compound	space group	functional	450 nm reflectance [%]	550 nm reflectance [%]	633 nm reflectance [%]	650 nm reflectance [%]
ZrIrPdCu	Pmmm	r2SCAN meta-GGA	65	65	62	62
MgPd2In2	P-3m1	r2SCAN meta-GGA	50	41	39	48
La5Ir2Ge5	C2/m	r2SCAN meta-GGA	45	43	45	46
Cs2Hg5	C2/m	r2SCAN meta-GGA	34	34	30	30
Sr3Mg2Sn4	C2/m	r2SCAN meta-GGA	53	51	50	49
YMn2C2	Fddd	r2SCAN meta-GGA	41	45	49	50
Ba3Pt2As4	C2/m	r²SCAN+rVV10	40	41	44	44
CaYPt4In2	P-6m2	r2SCAN meta-GGA	48	50	53	55
Sc2TiPd9	P4/mmm	r2SCAN meta-GGA	62	56	59	60
YMg2Zn	F-43m	r2SCAN meta-GGA	57	52	54	54
BaAuAl2	R3m	r2SCAN meta-GGA	43	41	40	42
Zr6IrC4	Cmcm	r2SCAN meta-GGA	42	42	47	49